Simulation summary

r²SCAN+U+rVV10 run on TiIBr (space group Pmn2_1) finished: average QTAIM charge of Ti = 1.41 e, average QTAIM charge of I = -0.67 e, average QTAIM charge of Br = -0.74 e
r²SCAN+U run on Co2YSr3O8 (space group Pm) finished: average QTAIM charge of Sr = 1.59 e, average QTAIM charge of Y = 2.22 e, average QTAIM charge of Co = 1.59 e, average QTAIM charge of O = -1.27 e